First-principles data

| Crystal | Symmetry | Theory | Computed energy band gap [eV] |
|---|---|---|---|
| Fr2Ag3I2Br3 | C2/m | HSE06 | 3.4 |